Calculated properties

tetragonal Au₇GeBi₂ (P4̄m2, #115) / DFT-r2SCAN / zz component of the Ge electric-field-gradient tensor in its principal axis system: 3.16 ×10²¹ V/m² / Ge-site field-gradient asymmetry parameter: 0.00 / abs(C_Q) for Ge: 15.0 MHz / highest-frequency Ge NQR line: 2.50 MHz / zz component of the Bi electric-field-gradient tensor in its principal axis system: -13.0 ×10²¹ V/m² / Bi-site field-gradient asymmetry parameter: 0.29
monoclinic K₂Cd₃Ge₂S₈ (C2, #5) / r2SCAN+rVV10 / mean K Bader volume: 20.2 Å³ / mean Cd Bader volume: 20.3 Å³ / mean Ge Bader volume: 12.5 Å³ / mean S Bader volume: 30.6 Å³
Ba3LaS4 (P2/c) / r2SCAN+rVV10 / per-atom electron population of the occupied Ba(5p) states: 6.0 / normalized first moment of the occupied Ba 5p projected density of states about E_F: -14.22 eV / per-atom electron population of the occupied La(5d) states: 2.0 / per-atom electron population of the occupied La(4f) states: 0.2 / normalized first moment of the occupied La 4f projected density of states about E_F: -3.37 eV / per-atom electron population of the occupied S(3p) states: 5.2
monoclinic TlNiAu₂O₆ (C2/c, #15) / r2SCAN+U shifted to the HSE06 gap / RI at 589 nm (7° from the c axis): 2.78 / refractive index n along [010] at λ = 589 nm: 3.46 / n(589 nm) nearly ⊥ bc: 3.70